First-principles data

Q: What does HSE06 hybrid DFT give for amorphous gallium zinc oxide (Ga:Zn = 2:1 in atomic ratio) with interstitial hydrogen (sample #3, 168 atoms) (remark: a learned potential made the glass; not checked against measurements; the RPA puts such levels lower in energy)?
A: The level depth EC − ε(+1/-1) with each charge at its own most stable site (charge -1 limited to the hydride form) is -0.36 eV and the E_CBM − ε(+1/-1), each charge state in its own ground-state site is -0.21 eV.

Q: What does HISS give for interstitial O in amorphous InGaZnO4 of low density (5.53 g/cm³) (at a site where it rests at charge 0 as a peroxide ion, with O bonded to In at 2.29 Å, In at 2.29 Å, and O bonded to In at 2.12 Å, In at 2.22 Å, In at 2.31 Å) (remark: a learned potential made the glass; not checked against measurements, and a related check on crystals missed; one site in one model)?
A: The Ec − ε(0/2−) is 1.68 eV and the ε(0/2−) − Ev is 1.61 eV.

Task: estimate the HSE06 (relaxed in HSE06) result for amorphous indium zinc oxide (1:5 In:Zn) with one O replaced by F (on a fourfold-coordinated O site with Zn (1.90, 1.91, 1.92 Å) and In (2.30 Å) neighbors in the pristine host) (remark: a learned potential made the glass; not checked against measurements; one site in one model; may include the glass's own relaxation; the ion has left its site, so it's more like an interstitial near a neutral vacancy).
Answer: Ec − ε(+/−) -0.47 eV

Task: estimate the HSE06 hybrid DFT result for the N_O defect in a-In-Ga-Zn-O with a cation ratio of In:Ga:Zn = 2:3:1 (6-site average, replaced O surrounded by 1 In and 2 Ga) (remark: a learned potential made the glass; not checked against measurements, and a related check on crystals missed; a single hole may be bound too weakly).
Answer: Ec − ε(+/0) 1.09 eV, Ec − ε(0/−) 1.08 eV, ε(+/0) − Ev 1.57 eV and ε(0/−) − Ev 1.58 eV

Q: What does HISS give for the F_O defect in a-In-Ga-Zn-O with a cation ratio of In:Ga:Zn = 1:1:2 (site: O, original bonds: O–Ga 1.86 Å, O–Ga 1.88 Å, O–Zn 1.99 Å) (remark: a learned potential made the glass; not checked against measurements; one site in one model; the ion has left its site, so it's more like an interstitial near a neutral vacancy; includes a lasting rearrangement of the glass)?
A: The Ec − ε(+/−) is -0.38 eV.

Task: estimate the r2SCAN+rVV10 result for Ti_B in free-standing monolayer h-BN (remark: the conduction band edge is a weakly bound state; such values missed their lab check).
Answer: Ec − ε(+/0) 4.08 eV

Task: estimate the HISS result for amorphous gallium zinc oxide (5:1 Ga:Zn) with one O replaced by F (site: O, original bonds: O–Ga 1.81 Å, O–Ga 1.84 Å, O–Zn 2.08 Å) (remark: a learned potential made the glass; not checked against measurements; one site in one model).
Answer: Ec − ε(+/−) 0.24 eV

Q: What does DD-PBE0 give for Cl on O's site in amorphous In-Ga-Zn oxide (In:Ga:Zn = 3:1:1) (at an O site originally bonded to Ga at 1.85 Å, Ga at 1.95 Å, In at 2.16 Å) (remark: a learned potential made the glass; not checked against measurements; one site in one model)?
A: The Ec − ε(+/−) is -1.28 eV.

Q: What does DD-PBE0 give for V_O in a-In-Ga-O (In:Ga = 2:1) (sample #2, 180 atoms) (remark: a learned potential made the glass; not checked against measurements)?
A: The E_CBM − ε(+2/0), each charge state in its own ground-state site is -0.11 eV.

Task: estimate the HSE06 (relaxed in HSE06) result for H interstitial in amorphous In-Ga-Zn-O (In:Ga:Zn = 2:2:1) (sample #1, 168 atoms) (remark: a learned potential made the glass; not checked against measurements; the RPA puts such levels lower in energy).
Answer: level depth EC − ε(+1/-1) with each charge at its own most stable site (charge -1 limited to the hydride form) -0.93 eV and E_CBM − ε(+1/-1), each charge state in its own ground-state site -0.75 eV

Q: What does DD-PBE0 give for F on O's site in amorphous In-Ga-Zn oxide (In:Ga:Zn = 2:1:2) (mean over sites) (remark: a learned potential made the glass; not checked against measurements; some sites trap no further electrons; some of its traps are shallow in r2SCAN, and may ionise in a larger cell)?
A: The Ec − ε(+/−) is -0.58 eV.

Q: What does HISS give for amorphous gallium zinc oxide (Ga:Zn = 1:2 in atomic ratio) with interstitial oxygen (at a site where it rests at charge 0 as a peroxide ion, with O bonded to Zn at 1.97 Å, Ga at 2.21 Å, Zn at 2.24 Å, and O bonded to Zn at 1.93 Å, Zn at 2.00 Å) (remark: a learned potential made the glass; not checked against measurements, and a related check on crystals missed; one site in one model; includes a lasting rearrangement of the glass)?
A: The Ec − ε(0/2−) is 1.57 eV and the ε(0/2−) − Ev is 2.13 eV.